DFT results

LaBi11W4Te4O42 (P1) | r2SCAN+U (remark: the crystal is unstable) | decomposition energy per O2 released: 1.09 eV per molecule
La5Ir2O12 (C2/m) | r2SCAN | decomposition energy per O2 released: 3.26 eV per molecule | mass of O2 liberated in step 1 per unit mass of starting material: 5.7 %
Ba2ZnNiO5 (Pmc21) | r2SCAN+U (remark: the crystal is unstable) | decomposition energy per O2 released: 0.95 eV per molecule
Ba2NiIrO6 (P3m1) | r2SCAN+U (remark: the crystal is unstable) | decomposition energy per O2 released: 3.59 eV per molecule
ordered Sr2FeW0.2Mo0.8O6 (P-1) | r2SCAN+U (remark: the crystal is unstable) | decomposition energy per O2 released: 6.08 eV per molecule
Ba6La3Cu6Ta3O25 (Cmmm) | r2SCAN (remark: the crystal is unstable) | decomposition energy per O2 released: 0.97 eV per molecule
Sr9Fe5WO21 (C2/m) | r2SCAN+U (remark: the crystal is unstable) | decomposition energy per O2 released: 1.44 eV per molecule
CoGeTeO6 (Cm) | r2SCAN+U (remark: the crystal is unstable) | decomposition energy per O2 released: 1.72 eV per molecule
MnSn3O8 (Pmmm) | r2SCAN+rVV10 (remark: the crystal is unstable) | decomposition energy per O2 released: 1.74 eV per molecule
K2NaRuO5 (P31) | r2SCAN (remark: the crystal is unstable) | decomposition energy per O2 released: -0.24 eV per molecule
Sr2FeTiO6 (P4/mmm), species: O2, start: crystal | r2SCANh (remark: the crystal is unstable) | decomposition energy per O2 released: 0.50 eV per molecule
Ti24Ta2O53 (C2) | r2SCAN+U (remark: the crystal is unstable) | decomposition energy per O2 released: 1.34 eV per molecule
Sn8W8O33 (P1) | r2SCAN+U (remark: the crystal is unstable) | decomposition energy per O2 released: 3.90 eV per molecule
Ca2NiIrO6 (P21/c) | r2SCAN+U | decomposition energy per O2 released: 1.67 eV per molecule | mass of O2 liberated in step 1 per unit mass of starting material: 1.9 %
La4Pt6O19 (Pn-3) | r2SCAN (remark: the crystal is unstable) | decomposition energy per O2 released: -0.38 eV per molecule
Sr6MgFe2WO14 (P4/n) | r2SCAN+U (remark: the crystal is unstable) | decomposition energy per O2 released: 1.14 eV per molecule